Simulation summary

Calculations on an unsupported 6-cation-layer Hf0.5Zr0.5O2 (001) slab cleaved from the monoclinic P21/c phase (layer-ordered Hf/Zr, (2×1) surface cell, no adsorbates, 2 Lu on Hf sites with 1 O vacancy per 53 Å² cell, dopants one cation layer below the surface on the face with the lower pre-doping vacuum level) with r2SCAN+rVV10 (remark: this method missed its lab check) yield a Lu segregation energy relative to the film center, negative when favorable of -0.057 eV per Lu.